First-principles data

When gaseous Ru(CO)4(PMe3) (name: tetracarbonyl(trimethylphosphine)ruthenium) is calculated with ωB97X-D3(BJ), the ∠(C–Ru–P)_max is 180 deg.